Calculated properties

LiSrBi intermetallic [P4/nmm, #129], (100) slab, 12.0 Å thin film by PBEsol+D3 (remark: doubtful: it includes the strain energy of another functional's geometry) → surface energy 0.91 J/m2
tantalum niobium carbide Ta3NbC [C2/m, #12], (110) slab, 9.4 Å thin film by PET-OMat-S (machine-learned potential) → surface energy 2.84 J/m2
hafnium zirconium nitride Hf3Zr6N [Cmc2_1, #36], (010) slab, 8.4 Å thin film by DFT-HSE06 (remark: doubtful: it includes the strain energy of another functional's geometry) → surface energy 1.91 J/m2
zirconium boride Zr2B [R3m, #160], (11-20) slab, 9.5 Å thin film by DFT (LDA) (remark: doubtful: it includes the strain energy of another functional's geometry) → surface energy 2.33 J/m2
La2AgCu intermetallic [Pmn2_1, #31], (100) slab, 7.0 Å thin film by BLYP (remark: doubtful: it includes the strain energy of another functional's geometry) → surface energy 0.79 J/m2
magnesium copper indium sulfide Mg2CuInS4 [I-42m, #121], (100) slab, 8.4 Å thin film by DFT-PBEsol → surface energy 1.14 J/m2
Pd2AgZn6 intermetallic [P-62m, #189], (10-10) slab, 19.2 Å thin film by DFT-r2SCAN → surface energy 1.24 J/m2
silver vanadium fluoride AgVF6 [C2/m, #12], (100) slab, 7.8 Å thin film by DFT-r2SCAN (remark: doubtful: it includes the strain energy of another functional's geometry) → surface energy 0.13 J/m2
V2PtNi8 intermetallic [C2/m, #12], (001) slab, 10.8 Å thin film by SevenNet-l3i5 (machine-learned potential) → surface energy 2.71 J/m2
SnWS3Te [Imm2, #44], (110) slab, 10.5 Å thin film by WC (remark: doubtful: it includes the strain energy of another functional's geometry) → surface energy 0.31 J/m2
strontium oxide SrO [P6_3/mmc, #194], (10-11) slab, 14.9 Å thin film by DFT-PBEsol → surface energy 0.99 J/m2
TaPt intermetallic [P4/nmm, #129], (110) slab, 9.4 Å thin film by SCAN+rVV10 (remark: doubtful: it includes the strain energy of another functional's geometry) → surface energy 2.41 J/m2
rubidium chromium selenide RbCrSe2 [P-3m1, #164], (11-20) slab, 5.7 Å thin film by SevenNet-0 (machine-learned potential) → surface energy 0.34 J/m2
praseodymium ruthenium silicide PrRuSi2 [P2_1/m, #11], (010) slab, 4.1 Å thin film by PBEsol+SOC → surface energy 1.56 J/m2
MnPtCu2 [I4/mmm], (100) surface, 3.7 Å film by r²SCAN+rVV10 (remark: doubtful: it includes the strain energy of another functional's geometry) → surface energy 2.04 J/m2
SnZrBr6 [R-3], (11-20) surface, 10.2 Å film by DFT-r2SCAN → surface energy 0.15 J/m2
TiPd4Al3 intermetallic [R-3m, #166], (11-20) slab, 10.9 Å thin film by EAM (force field) → surface energy 1.26 J/m2
titanium gallium nitride Ti3GaN [P4/mbm, #127], (100) slab, 5.7 Å thin film by r²SCAN+SOC (remark: doubtful: it includes the strain energy of another functional's geometry) → surface energy 2.25 J/m2
BaSr4O5 [C2/m], (010) surface, 3.7 Å film by r²SCAN+D4 → surface energy 0.96 J/m2
calcium rhodium nitride Ca2RhN2 [I4/mmm, #139], (001) slab, 12.2 Å thin film by DFT-PBEsol → surface energy 0.87 J/m2
DyAgSb2 [P4/nmm], (100) surface, 4.3 Å film by DFT-PBEsol → surface energy 0.85 J/m2
Mn3Fe5 intermetallic [R-3m, #166], (11-20) slab, 4.8 Å thin film by DFT-PBEsol (remark: doubtful) → surface energy 3.27 J/m2
Zr4C2TeSe [P-6m2, #187], (11-20) slab, 3.5 Å thin film by HSEsol (remark: doubtful: it includes the strain energy of another functional's geometry) → surface energy 1.57 J/m2
BaMgPdAl intermetallic [R3m, #160], (11-20) slab, 6.7 Å thin film by mBEEF (remark: doubtful: it includes the strain energy of another functional's geometry) → surface energy 0.73 J/m2
VRu3 intermetallic [Pm-3m, #221], (111) slab, 6.5 Å thin film by DFT-r2SCAN → surface energy 2.50 J/m2
potassium gold sulfide KAuS3 [C2/c, #15], (001) slab, 6.9 Å thin film by DFT-r2SCAN → surface energy 0.11 J/m2
Zr5Rh4Cu intermetallic [P4/mmm, #123], (110) slab, 4.6 Å thin film by DFT-PBEsol → surface energy 1.63 J/m2
Zr8Cu intermetallic [I4/mmm, #139], (001) slab, 4.2 Å thin film by DFT-PBEsol → surface energy 1.49 J/m2
W2Mo intermetallic [I4/mmm, #139], (001) slab, 9.4 Å thin film by DFT-HSE06 (remark: doubtful: it includes the strain energy of another functional's geometry) → surface energy 4.62 J/m2
vanadium phosphide VP4 [C2/m, #12], (001) slab, 14.6 Å thin film by r²SCAN-L (remark: doubtful: it includes the strain energy of another functional's geometry) → surface energy 1.30 J/m2
triclinic WCuO4 [P-1, #2], (100) slab, 4.6 Å thin film by SevenNet-l3i5 (machine-learned potential) (remark: not the ground state) → surface energy 2.12 J/m2
Y3Zn2Ga intermetallic [P-3m1, #164], (11-20) slab, 10.0 Å thin film by vdW-DF (remark: doubtful: it includes the strain energy of another functional's geometry) → surface energy 1.15 J/m2